DFT results

Calculations on cadmium mercury sulfide (Cd5Hg3S8) [P3m1] ((0001) biaxial strain, ε = -3%) with DFT-HSE06 yield a lowest Γ-point phonon frequency excluding acoustic modes (imaginary reported as negative) of 16.46 cm⁻¹.